First-principles data

MgZnO2 [R-3m], -1.5% biaxial strain in the (0001) plane by MACE-MPA-0 (machine-learned potential) => energy relative to the unstrained cell 4.772 meV/atom, mean in-plane stress, positive in tension -5.272 GPa
wurtzite beryllium selenide [P63mc, hexagonal] by DFT-PBEsol => computed smallest direct gap 3.878 eV [experiment: BeSe (zincblende, F-43m): smallest direct gap 5.5 eV (direct gap at zone centre)]
Sr2ZrRuO6 [I4/m], -0.8% biaxial strain in the (100) plane by MACE-MPA-0 (machine-learned potential) => volume 13.4 Å³/atom
trigonal selenium [P3121, trigonal], biaxially strained by +2% in the (0001) plane by rVV10 (remark: without LO-TO splitting) => highest zone-center phonon 196 cm-1 [experiment: unstrained Se (trigonal, P3121): highest zone-centre phonon 237 cm⁻¹ (A1 mode, Raman scattering)]